First-principles data

Crystal	System	Functional	Remark	Bond length Cl-Ga [Å]	Bond length Cl-Ir (to the surface) [Å]	Height above the adsorbate-free surface's top heavy atom [Å]
(2×2) phase of fcc-site O on Ir(111) at 1/4 ML coverage	Cl atom (bonded to Ga, and to Ir of the surface) of intact adsorbed GaCl3, coverage 0.98 × 10¹⁴ cm⁻²	r2SCAN+rVV10	at best metastable, as a reacted form is lower	2.30	2.44	1.2